DFT results

Formula & Case & Method & Remark & Core-level C 1s binding-energy shift (relative to C bonded to 3 H and C in gaseous Hf(NEt2)4) [eV] \\
\hline
α-cristobalite SiO2(101) with 4.9 Q³ silanols/nm² & C atom (in C12H29HfN3; bonded to 3 H and C; one of 6 alike) of the adsorbed product of the step O-Hf(NEt2)3* + H → O-Hf(NEt2)2(NEtCHMe)* + H2 (earlier: Hf(NEt2)4 binds at O-H and loses NEt2 as HNEt2), adsorbed at an areal density of 0.61/nm² & HSE06 ΔSCF on r2SCAN+rVV10 geometries & not checked against measurements; the product may have lower forms & -0.08 \\